[DFT (r2SCAN)] ScCu3AuSn (space group R3m) (remark: doubtful: the cell and its end members may not have kept one structure): alloy formation enthalpy from the F-43m parent compounds ScCu4Sn and ScAu4Sn = -35.23 meV atom⁻¹